First-principles data

CCSD(T)//PBE0-D3(BJ) predicts that the gas-phase reaction Co(MeCp)(cod) → Co(cod) + MeCp (cod: 1,5-cyclooctadiene) (remark: not checked against measurements; the program warned about an electronic state) has a bond dissociation enthalpy, ΔH_298 of 433.7 kJ/mol.